Computed values

r2SCAN run on amorphous In-Ga-Zn oxide (In:Ga:Zn = 1:1:2), O atom (bonded to 2 In and 2 Zn; 2.97 Å from the defect) at interstitial H (charge -1; as H on metal; nearest metals Zn at 1.7 Å, Ga at 1.7 Å, Zn at 2.9 Å, Zn at 3.0 Å and In at 3.3 Å) (remark: such values missed their lab check; a learned potential made the glass; usually not the lowest form at this charge; includes a lasting rearrangement of the glass) finished: quadrupole coupling C_Q of ¹⁷O = -1.58 MHz, field-gradient asymmetry η = 0.14
LAK on r2SCAN geometries run on indium zinc oxide (amorphous, 1 In per 3 Zn), O atom (bonded to 1 In and 3 Zn at 2.04 to 2.12 Å), defect-free, melt-quenched sample 3 (remark: such values missed their lab check; a learned potential made the glass) finished: quadrupole coupling C_Q of ¹⁷O = -2.15 MHz
HSE06 on r2SCAN geometries run on amorphous InGaZnO4, O atom (bonded to 2 In and 2 Ga; to 2 In and 1 Ga without the defect; 2.24 Å from the defect) at an O vacancy (charge 0; the missing O was bonded to 2 Ga and 1 Zn; nearest metals Ga at 1.6 Å, Zn at 1.6 Å, Ga at 1.7 Å, Zn at 3.1 Å and In at 3.3 Å) (remark: such values missed their lab check; a learned potential made the glass) finished: quadrupole coupling C_Q of ¹⁷O = 3.86 MHz
LAK on r2SCAN geometries run on amorphous In-Ga-Zn oxide (In:Ga:Zn = 5:1:6), O atom (bonded to 2 In and 2 Zn at 1.95 to 2.24 Å), defect-free, quenched sample 2 (remark: such values missed their lab check; a learned potential made the glass) finished: quadrupole coupling C_Q of ¹⁷O = -2.25 MHz
HSE06 on r2SCAN geometries run on a-In–Ga–Zn–O with cation ratio In:Ga:Zn = 3:1:1, O atom (bonded to 2 In and 2 Zn at 2.01 to 2.21 Å), defect-free, melt-quenched sample 2 (remark: such values missed their lab check; a learned potential made the glass) finished: quadrupole coupling C_Q of ¹⁷O = -2.50 MHz
r2SCAN with semicore states run on amorphous In-Zn oxide (In:Zn = 1:5), O atom (bonded to 1 In and 3 Zn at 1.92 to 2.13 Å) (the lower in coupling of 2 such), defect-free, quenched sample 2 (remark: such values missed their lab check; a learned potential made the glass; the sign means little, as η is near 1) finished: quadrupole coupling C_Q of ¹⁷O = -1.37 MHz
r2SCAN run on a-In–Ga–Zn–O with cation ratio In:Ga:Zn = 4:1:1, O atom (bonded to 2 In and 1 Ga at 1.83 to 2.16 Å), defect-free, melt-quenched sample 3 (remark: such values missed their lab check; a learned potential made the glass) finished: quadrupole coupling C_Q of ¹⁷O = 4.38 MHz, field-gradient asymmetry η = 0.48
LAK on r2SCAN geometries run on a-In–Ga–Zn–O with cation ratio In:Ga:Zn = 3:2:1, O atom (neighbours Zn at 2.06 Å (which has 5 O), In at 2.15 Å (5 O), In at 2.16 Å (6 O), In at 2.24 Å (6 O); 2.68 Å from the defect) at interstitial H (charge -1; as H on metal; nearest metals In at 1.9 Å, In at 1.9 Å, Zn at 2.7 Å, In at 3.2 Å and In at 3.3 Å) (remark: such values missed their lab check; a learned potential made the glass; usually not the lowest form at this charge) finished: quadrupole coupling C_Q of ¹⁷O = 1.83 MHz, field-gradient asymmetry η = 0.72
LAK on r2SCAN geometries run on amorphous In-Ga oxide (In:Ga = 1:1), O atom (bonded to 3 In and 1 Ga at 1.89 to 2.30 Å), defect-free, quenched sample 3 (remark: such values missed their lab check; a learned potential made the glass) finished: quadrupole coupling C_Q of ¹⁷O = 2.36 MHz
HSE06 on r2SCAN geometries run on a-In–Ga–Zn–O with cation ratio In:Ga:Zn = 1:3:6, O atom (bonded to 1 Ga and 2 Zn; 2.81 Å from the defect) at interstitial H (charge -1; as H on metal; nearest metals Ga at 1.7 Å, Zn at 1.8 Å, Ga at 2.2 Å, Ga at 2.6 Å and In at 3.5 Å) (remark: such values missed their lab check; a learned potential made the glass; usually not the lowest form at this charge) finished: quadrupole coupling C_Q of ¹⁷O = 4.53 MHz
r2SCAN run on amorphous In-Ga-Zn oxide (In:Ga:Zn = 2:1:2), O atom (bonded to 3 In and 1 Zn at 2.04 to 2.33 Å), defect-free, quenched sample 4 (remark: such values missed their lab check; a learned potential made the glass) finished: quadrupole coupling C_Q of ¹⁷O = 3.50 MHz, field-gradient asymmetry η = 0.50
r2SCAN run on indium gallium oxide (amorphous, 1 In per 2 Ga), O atom (bonded to 2 In and 1 Ga; 2.54 Å from the defect) at an O vacancy holding two H (charge 0; as two H on metals; the missing O was bonded to 1 In and 2 Ga; nearest metals Ga at 1.9 Å, In at 2.4 Å, In at 3.1 Å, Ga at 3.3 Å and Ga at 3.4 Å) (remark: such values missed their lab check; a learned potential made the glass; includes a lasting rearrangement of the glass) finished: quadrupole coupling C_Q of ¹⁷O = 3.74 MHz, field-gradient asymmetry η = 0.80
r2SCAN with semicore states run on a-In–Ga–Zn–O with cation ratio In:Ga:Zn = 1:3:2, O atom (bonded to 2 Ga and 1 Zn at 1.83 to 1.96 Å) (the higher in coupling of 2 such), defect-free, melt-quenched sample 7 (remark: such values missed their lab check; a learned potential made the glass) finished: quadrupole coupling C_Q of ¹⁷O = 5.12 MHz
r2SCAN run on a-In–Ga–Zn–O with cation ratio In:Ga:Zn = 10:1:1, O atom (bonded to 4 In; 2.99 Å from the defect) (the lower in coupling of 2 such) at interstitial H (charge -1; as H on metal; nearest metals In at 1.8 Å, In at 2.1 Å, Ga at 2.9 Å, In at 3.6 Å and In at 3.7 Å) (remark: such values missed their lab check; a learned potential made the glass; usually not the lowest form at this charge) finished: quadrupole coupling C_Q of ¹⁷O = -1.19 MHz, field-gradient asymmetry η = 0.84
r2SCAN run on a-In–Ga–Zn–O with cation ratio In:Ga:Zn = 3:1:2, O atom (bonded to 1 In, 1 Ga and 1 Zn; 3.77 Å from the defect) at interstitial H (charge +1; as a hydroxyl; nearest metals In at 2.6 Å, In at 2.7 Å, In at 2.8 Å, Ga at 2.8 Å and In at 2.9 Å) (remark: such values missed their lab check; a learned potential made the glass) finished: quadrupole coupling C_Q of ¹⁷O = 4.46 MHz, field-gradient asymmetry η = 0.59
HSE06 on r2SCAN geometries run on a-In–Ga–Zn–O with cation ratio In:Ga:Zn = 2:1:1, O atom (bonded to 1 In and 2 Ga at 1.80 to 2.27 Å), defect-free, melt-quenched sample 5 (remark: such values missed their lab check; a learned potential made the glass; the sign means little, as η is near 1) finished: quadrupole coupling C_Q of ¹⁷O = 3.77 MHz